Calculated properties

With vdW-DF2, we obtain for Sn substituting for Se (site 1 of 2) in epsilon-InSe (space group P-6m2) (1 in 16) (remark: doubtful: the moment doesn't fit the electron count, so bands are partly filled on this k-mesh) a net spin moment of the cell of 1.559 μB and a largest spin moment on one atom of 0.261 μB.
With r²SCAN, we obtain for Ru substituting for Al in rhombohedral LaAlO3 (space group R-3c) (25% Ru) a net spin moment of the cell of 1 μB and a largest spin moment on one atom of 0.665 μB.
With HSEsol, we obtain for a neutral Zn-on-S antisite (next to 3 Cr and 1 Zn) in Cr4ZnGaS8 (space group I-4m2) (28-atom cell) a net spin moment of the cell of 26.63 μB and a largest spin moment on one atom of 3.397 μB.
With r2SCAN0, we obtain for As-site Sn (Sn_As) in Zn2Si2P3As (space group C2) (substitution level 1/4) (remark: doubtful) a net spin moment of the cell of 0.500 μB and a largest spin moment on one atom of 0.158 μB.
With DFT-LDA, we obtain for In-site Pb (Pb_In) in In6Ga2PtO8 (space group Fm-3m) (substitution level 1/12) (remark: doubtful) a net spin moment of the cell of 0.254 μB and a largest spin moment on one atom of 0.019 μB.
With r²SCAN, we obtain for a neutral O-site vacancy (V_O) (next to 1 Cr) in Ba2CaCr2O6 (space group I4/mmm) (44-site supercell) (remark: doubtful: the moment doesn't fit the electron count, so bands are partly filled on this k-mesh) a net spin moment of the cell of 24.22 μB and a largest spin moment on one atom of 2.837 μB.
Calculations on Ge-site Ir (Ir_Ge) (site 1 of 2) in GeS2 (germanium disulphide) (space group Fdd2) (16.7% Ir-doped) with DFT-LDA yield a net spin moment of the cell of 1 μB and a largest spin moment on one atom of 0.376 μB.
Calculations on As substituting for Se (site 3 of 3) in Mg2CdSe3 (space group Cc) (5.56% As) with r2SCAN+D3(BJ) yield a net spin moment of the cell of 1 μB and a largest spin moment on one atom of 0.321 μB.